Computed values

SevenNet-0 (machine-learned potential) gives orthorhombic Fe3Mn13 in Amm2, orthorhombic (biaxially strained by +2.4% in the (100) plane, cell otherwise fixed) an energy difference ΔE with respect to the unstrained lattice of 18.68 meV/atom and an avg. in-plane stress (+ = tension) of 10.74 GPa.
PET-OMat-S (machine-learned potential) gives trigonal B2Al2NP3 in P3m1, trigonal (uniaxially strained by +0.5% along [11-20]) an energy difference ΔE with respect to the unstrained lattice of 0.193 meV/atom and a uniaxial tensile stress (negative in compression) of 0.968 GPa.
PET-OMAD-S (machine-learned potential) predicts that hexagonal TlHf2C in P63/mmc, hexagonal (uniaxially strained by -3% along [0001]) has an energy difference ΔE with respect to the unstrained lattice of 11.18 meV/atom and a uniaxial tensile stress (negative in compression) of -6.798 GPa.
GGA-PBEsol predicts that monoclinic magnesium tungstate (biaxially strained by +1% in the (001) plane) has an energy difference ΔE with respect to the unstrained lattice of 1.474 meV/atom and an avg. in-plane stress (+ = tension) of 2.442 GPa.
rigid-ion Morse (force field) predicts that monoclinic TiSi3O8 in P2/m, monoclinic (biaxially strained by +1.5% in the (001) plane) has an energy difference ΔE with respect to the unstrained lattice of 6.519 meV/atom and an avg. in-plane stress (+ = tension) of 7.698 GPa.
SOGGA gives t-lanthanum vanadate (uniaxially strained by +2% along [100]) an energy difference ΔE with respect to the unstrained lattice of 2.812 meV/atom and a uniaxial tensile stress (negative in compression) of 3.190 GPa.
PET-OMat-S (machine-learned potential) predicts that In3Ga4AlAs8 in Pm (+2% biaxial strain in the (010) plane) has an energy difference ΔE with respect to the unstrained lattice of 7.261 meV/atom and an avg. in-plane stress (+ = tension) of 2.189 GPa.
HSE predicts that rhombohedral Al4RuRh2 in R3m, rhombohedral (biaxially strained by +2% in the (0001) plane) has an energy difference ΔE with respect to the unstrained lattice of 10.17 meV/atom and an avg. in-plane stress (+ = tension) of 5.300 GPa.
PET-OMat-S+D3(BJ) (machine-learned potential) predicts that monoclinic C8H6S2 in P21/c, monoclinic (+1.5% strain along the [001] axis, no transverse cell relaxation) has an energy difference ΔE with respect to the unstrained lattice of 0.138 meV/atom and a uniaxial tensile stress (negative in compression) of 0.220 GPa.
rev-vdW-DF2 predicts that HgCl2 in Pnma (+4.5% biaxial strain in the (100) plane, other dimensions held) has an energy difference ΔE with respect to the unstrained lattice of 8.251 meV/atom.
PBEsol+D3 gives rhombohedral AlIn6Sb7 in R3m, rhombohedral (+2% strain along the [0001] axis, no transverse cell relaxation) an energy difference ΔE with respect to the unstrained lattice of 3.578 meV/atom and a uniaxial tensile stress (negative in compression) of 1.685 GPa.
AM05 predicts that C54 Al2Ru (uniaxially strained by +3.6% along [010]) has an energy difference ΔE with respect to the unstrained lattice of 15.78 meV/atom and a uniaxial tensile stress (negative in compression) of 9.842 GPa.
EAM (force field) predicts that Co8NiAg in P3m1 (+3% biaxial strain in the (11-20) plane) has an energy difference ΔE with respect to the unstrained lattice of 16.51 meV/atom and an avg. in-plane stress (+ = tension) of 7.456 GPa.
GGA-PBEsol gives A15 AuZr3 (biaxially strained by +3% in the (111) plane) (remark: doubtful) an energy difference ΔE with respect to the unstrained lattice of 17.40 meV/atom.
PET-OMat-S (machine-learned potential) gives fct PtCo (uniaxially strained by +1% along [001]) an energy difference ΔE with respect to the unstrained lattice of 0.734 meV/atom and a uniaxial tensile stress (negative in compression) of 1.773 GPa.
PET-MAD-S 1.6+D3(BJ) (machine-learned potential) predicts that monoclinic InSH in Pm, monoclinic (uniaxially strained by -1% along [001]) (remark: doubtful) has an energy difference ΔE with respect to the unstrained lattice of 0.433 meV/atom and a uniaxial tensile stress (negative in compression) of -0.602 GPa.
rSCAN predicts that MnGaGe in P4/nmm (+3.6% biaxial strain in the (001) plane) (remark: doubtful) has an energy difference ΔE with respect to the unstrained lattice of 1.942 meV/atom and an avg. in-plane stress (+ = tension) of 1.586 GPa.
PET-MAD-S 1.6 (machine-learned potential) predicts that NbCu2CoAl2 in Pmma (+1% uniaxial strain along [010]) has an energy difference ΔE with respect to the unstrained lattice of 0.539 meV/atom and a uniaxial tensile stress (negative in compression) of 1.224 GPa.
PET-MAD-S 1.6 (machine-learned potential) gives tetragonal Sn4Co in P4/nbm, tetragonal (biaxially strained by +1% in the (001) plane, cell otherwise fixed) an energy difference ΔE with respect to the unstrained lattice of 2.544 meV/atom and an avg. in-plane stress (+ = tension) of 1.755 GPa.
GGA-PBEsol gives tetragonal ZnNi3La2Sb4 in P-4m2, tetragonal (+1% strain along the [110] axis, no transverse cell relaxation) an energy difference ΔE with respect to the unstrained lattice of 0.491 meV/atom and a uniaxial tensile stress (negative in compression) of 1.341 GPa.
GGA-PBEsol gives tetragonal Hf5N4 in I4/m, tetragonal (biaxially strained by -3.6% in the (110) plane) an energy difference ΔE with respect to the unstrained lattice of 54.22 meV/atom and an avg. in-plane stress (+ = tension) of -20.22 GPa.
MACE-MPA-0 (machine-learned potential) gives Rh7Sn3 in C2/m (-1.5% uniaxial strain along [010]) an energy difference ΔE with respect to the unstrained lattice of 1.489 meV/atom and a uniaxial tensile stress (negative in compression) of -1.985 GPa.
MACE-MPA-0 (machine-learned potential) predicts that tetragonal V5S4 in I4/m, tetragonal (biaxially strained by -1.2% in the (100) plane) has an energy difference ΔE with respect to the unstrained lattice of 2.484 meV/atom and an avg. in-plane stress (+ = tension) of -2.430 GPa.
GGA-PBEsol gives tetragonal Bi2MgO6 in P42/mnm, tetragonal (uniaxially strained by -1.5% along [110]) an energy difference ΔE with respect to the unstrained lattice of 2.426 meV/atom and a uniaxial tensile stress (negative in compression) of -3.719 GPa.
PET-OMAD-S (machine-learned potential) predicts that orthorhombic Al6Ag6WMoTi2 in Fmmm, orthorhombic (uniaxially strained by -2.4% along [010]) has an energy difference ΔE with respect to the unstrained lattice of 3.104 meV/atom and a uniaxial tensile stress (negative in compression) of -2.583 GPa.
MACE-MPA-0 (machine-learned potential) predicts that hafnium indium carbide MAX phase in P63/mmc, hexagonal (uniaxially strained by -1% along [1-100]) has an energy difference ΔE with respect to the unstrained lattice of 1.241 meV/atom and a uniaxial tensile stress (negative in compression) of -2.264 GPa.
Stillinger-Weber (force field) gives monoclinic HgCd4Te2Se3 in Cm, monoclinic (biaxially strained by +1.5% in the (100) plane) an energy difference ΔE with respect to the unstrained lattice of 3.793 meV/atom and an avg. in-plane stress (+ = tension) of 1.322 GPa.
MEAM (force field) predicts that tetragonal NiV in P4/mmm, tetragonal (+1% strain along the [001] axis, no transverse cell relaxation) has an energy difference ΔE with respect to the unstrained lattice of 1.664 meV/atom and a uniaxial tensile stress (negative in compression) of 4.256 GPa.
r²SCAN gives monoclinic Sn4Si9C in Cm, monoclinic (+1.6% strain along the [001] axis, no transverse cell relaxation) an energy difference ΔE with respect to the unstrained lattice of 2.860 meV/atom and a uniaxial tensile stress (negative in compression) of 2.647 GPa.
GGA-PBEsol predicts that InNbO4 in P2/c (-1.6% uniaxial strain along [100]) has an energy difference ΔE with respect to the unstrained lattice of 1.355 meV/atom and a uniaxial tensile stress (negative in compression) of -2.109 GPa.
PET-OMAD-S (machine-learned potential) gives K2ZrTiO6 in Cm (+1.6% uniaxial strain along [100], other dimensions held) an energy difference ΔE with respect to the unstrained lattice of 1.509 meV/atom and a uniaxial tensile stress (negative in compression) of 2.266 GPa.
r²SCAN predicts that hexagonal Pb2RhHf6 in P-62m, hexagonal (uniaxially strained by +2% along [0001]) (remark: doubtful) has an energy difference ΔE with respect to the unstrained lattice of 2.362 meV/atom.